Computed values

r²SCAN molecular dynamics gives the recoil ejection of SiO from the surface of Si0.5Ge0.5(100)-(2×1), with one H on each dimer atom, then modified (added O: 3.3 per nm²) (kick along the outward normal to the group SiO as a whole with ligands that it shared with its neighbours, which has 3 Si-Ge and 1 O-Si bonds to the surface and whose Si lies 3.54 Å below the highest atom, 1.22 nm² cell at 0 K, one trajectory after a recoil of 14.81 eV) an attractive force drawing SiO back to the surface after 69.55 fs of 0.18 eV/Å, an attractive force drawing SiO back to the surface after 80.13 fs of -0.20 eV/Å, an attractive force drawing SiO back to the surface after 92.13 fs of -0.23 eV/Å, an attractive force drawing SiO back to the surface after 104.11 fs of 0.50 eV/Å, an attractive force drawing SiO back to the surface after 115.8 fs of 0.10 eV/Å and an attractive force drawing SiO back to the surface after 127.72 fs of 0.01 eV/Å.